[r2SCAN] tetragonal MgZrZn₂ in P4/mmm: nearest neighbours (Mg–Zn) = 2.86 Å, nearest neighbours (Zr–Zn) = 2.86 Å
[r2SCAN+U] triclinic Cs₂CaPu₃O₁₂ in P1̄: nearest neighbours (Pu–O) = 1.84 Å, nearest neighbours (Ca–O) = 2.31 Å, nearest neighbours (Cs–O) = 3.32 Å
[r2SCAN] orthorhombic Sc₂Ir₃Si₅ in Ibam: nearest neighbours (Ir–Si) = 2.28 Å, nearest neighbours (Sc–Si) = 2.88 Å
[r2SCAN] monoclinic Ce₅PrN₆ in C2/m: nearest neighbours (Ce–N) = 2.48 Å, nearest neighbours (Pr–N) = 2.61 Å
[r2SCAN] orthorhombic Sr₂PtH₆ in Cmce: nearest neighbours (Pt–H) = 1.65 Å, nearest neighbours (Sr–H) = 2.45 Å
[r2SCAN] K4HF3 in Pm-3m: nearest neighbours (K–F) = 2.69 Å, nearest neighbours (K–H) = 2.69 Å
[r2SCAN] triclinic SrAg₂ScF₈ in P1̄: nearest neighbours (Sc–F) = 2.03 Å, nearest neighbours (Ag–F) = 2.23 Å, nearest neighbours (Sr–F) = 2.45 Å
[r2SCAN] monoclinic Sb₂O₂(Se₂O₅)(SeO₃)₂ in Pc: nearest neighbours (Se–O) = 1.63 Å, nearest neighbours (Sb–O) = 1.92 Å
[r2SCAN+U] tetragonal CrHfTiO₆ in P4₂nm: nearest neighbours (Cr–O) = 1.90 Å, nearest neighbours (Ti–O) = 1.94 Å, nearest neighbours (Hf–O) = 2.05 Å
[r2SCAN+rVV10] monoclinic C₅H₁₂BrNO in P2₁/m: nearest neighbours (H–N) = 1.05 Å, nearest neighbours (C–H) = 1.09 Å, nearest neighbours (C–O) = 1.42 Å, nearest neighbours (H–Br) = 2.14 Å
[r2SCAN] tetragonal ScCr₂B₂ in I4/mmm: nearest neighbours (B–B) = 1.80 Å, nearest neighbours (Cr–B) = 2.24 Å, nearest neighbours (Sc–B) = 2.52 Å
[r2SCAN] orthorhombic VCr₂Ru₅ in Fmm2: nearest neighbours (Cr–Ru) = 2.59 Å, nearest neighbours (V–Ru) = 2.61 Å
[r2SCAN+rVV10] Na2AgPaSe4 in P2/m: nearest neighbours (Pa–Se) = 2.70 Å, nearest neighbours (Ag–Se) = 2.82 Å, nearest neighbours (Na–Se) = 2.89 Å
[r2SCAN+rVV10] triclinic C₁₁H₁₈N₆ in P1̄: nearest neighbours (C–H) = 1.09 Å, nearest neighbours (C–N) = 1.29 Å
[r2SCAN] orthorhombic WIrPt in Imm2: nearest neighbours (W–Ir) = 2.72 Å, nearest neighbours (Ir–Pt) = 2.73 Å
[r2SCAN+rVV10] orthorhombic Na₈Sb₂Se in Immm: nearest neighbours (Na–Se) = 2.87 Å, nearest neighbours (Na–Na) = 3.05 Å, nearest neighbours (Na–Sb) = 3.16 Å
[r2SCAN+rVV10] AsTe2 in P-3m1: nearest neighbours (As–Te) = 2.93 Å
[r2SCAN] hexagonal Zr₃Pd₂PtGa₃ in P6̄: nearest neighbours (Pd–Ga) = 2.60 Å, nearest neighbours (Pt–Ga) = 2.69 Å, nearest neighbours (Zr–Pt) = 2.77 Å, nearest neighbours (Zr–Pd) = 2.79 Å
[r2SCAN+rVV10] rhombohedral SbS₂₄I₃ in R3m: nearest neighbours (S–S) = 2.05 Å, nearest neighbours (Sb–I) = 2.78 Å
[r2SCAN+U] orthorhombic K₂Pu₂Cl₇ in Cmmm: nearest neighbours (Pu–Cl) = 2.86 Å, nearest neighbours (K–Cl) = 3.04 Å
[r2SCAN] tetragonal Ca₂Ni₃ZnP₄ in P4̄m2: nearest neighbours (Ni–P) = 2.26 Å, nearest neighbours (Zn–P) = 2.41 Å, nearest neighbours (Ca–P) = 3.02 Å
[r2SCAN] hexagonal ScHf₃Zr₂ in P6̄2m: nearest neighbours (Hf–Zr) = 3.15 Å, nearest neighbours (Sc–Hf) = 3.16 Å
[r2SCAN] monoclinic Ca₂ZrNbN₄ in P2/m: nearest neighbours (Nb–N) = 2.17 Å, nearest neighbours (Zr–N) = 2.24 Å, nearest neighbours (Ca–N) = 2.43 Å
[r2SCAN+rVV10] monoclinic BaSn₄Bi₂ in C2/m: nearest neighbours (Sn–Sn) = 2.96 Å, nearest neighbours (Sn–Bi) = 3.17 Å, nearest neighbours (Ba–Sn) = 3.61 Å
[r2SCAN] hexagonal Ca₃PdIn₃Ge₂ in P6̄2m: nearest neighbours (In–Ge) = 2.83 Å, nearest neighbours (Pd–In) = 2.85 Å, nearest neighbours (Ca–Pd) = 3.07 Å
[r2SCAN+rVV10] AgHgBr3 in Cmc21: nearest neighbours (Hg–Br) = 2.54 Å, nearest neighbours (Ag–Br) = 2.80 Å
[r2SCAN+rVV10] TlHgBr3 in P21/m: nearest neighbours (Hg–Br) = 2.51 Å, nearest neighbours (Tl–Br) = 3.31 Å
[r2SCAN] EuSb2O6 in P-31m: nearest neighbours (Sb–O) = 2.01 Å, nearest neighbours (Eu–O) = 2.51 Å
[r2SCAN+rVV10] monoclinic Na₄HgSe₃ in Cc: nearest neighbours (Hg–Se) = 2.56 Å, nearest neighbours (Na–Se) = 2.78 Å
[r2SCAN+rVV10] NaCl-type PrBi: nearest neighbours (Pr–Bi) = 3.26 Å
[r2SCAN] CaLa2Ni4In2 in C2/m: nearest neighbours (Ni–Ni) = 2.52 Å, nearest neighbours (Ni–In) = 2.54 Å, nearest neighbours (Ca–Ni) = 2.85 Å, nearest neighbours (La–Ni) = 2.88 Å
[r2SCAN+rVV10] monoclinic Rb₂PmHoS₄ in P2/m: nearest neighbours (Ho–S) = 2.75 Å, nearest neighbours (Pm–S) = 2.82 Å, nearest neighbours (Rb–S) = 3.28 Å